the second transition state in the aqueous cleavage of the Si-Si bond of Si(SiH3)(SnH3)(OH)-SiH3 (a cluster model of SiGeSn) by water, 3 further explicit waters, in pure water, direct path with no adduct; at this point: 2 H transfers | ωB97M-V/SMD//B3LYP-D4 | Wiberg bond index (WBI) for the Si-Si bond to the departing group 0.07 | IAO charge on the central Si atom 0.93 e | IAO charge q(Si) of the leaving atom -0.31 e